Computed values

low quartz (SiO2), aluminum on the silicon site (Al_Si), charge +1, spin 1, about C2 symmetry, nucleus: O with 2 Si at 1.59 to 1.63 Å, 2.54 Å from the atom with the most spin, mean of 2 alike by r²SCAN on HSE06 geometries (remark: HSE06, which gave the structure, may spread the hole too far; in a test radical the isotropic part was over 25% off the all-electron value) => a_iso(¹⁷O) -6.62 MHz, ¹⁷O dipolar hyperfine coupling T (A∥ = a_iso + 2T) -7.34 MHz